Computed values

Si(111), with one H on each top Si atom, O atom (in ClMoO2; bonded to Mo; one of 2 alike) of the adsorbed product of the step Si-H* + MoO2Cl2 → Si-MoO2Cl* + HCl, coverage 0.87 per nm² by PBEsol ΔSCF on r²SCAN+rVV10 geometries (remark: not checked against measurements; the product may have lower forms; less sure, as electrons probably drifted into a level that the hole pulls down) -> ΔE_B(O 1s) relative to Mo-bonded O in MoO2Cl2 gas -3.05 eV